DFT results

HSE06 on r2SCAN geometries gives an O atom (bonded to 1 In, 2 Ga and 1 Zn; 3.66 Å from the defect) at interstitial H (charge -1; as H on metal; nearest metals Zn at 1.6 Å, Zn at 2.0 Å, Zn at 2.6 Å, Ga at 3.1 Å and Ga at 3.2 Å) in low-density amorphous InGaZnO₄ (5.53 g/cm³) (remark: such values missed their lab check; a learned potential made the glass; usually not the lowest form at this charge; the sign means little, as η is near 1) a ¹⁷O QCC (C_Q) of -3.10 MHz.